First-principles data

free film of layered hexagonal (P63/mmc) AlN, bare, from bulk and surface energies alone
functional: PBEsol on r2SCAN+rVV10 geometries
remark: the same calculation in r2SCAN+rVV10 missed its lab check
thickness below which it is more stable than the wurtzite (P63mc) phase (at that phase's density): 2.0 nm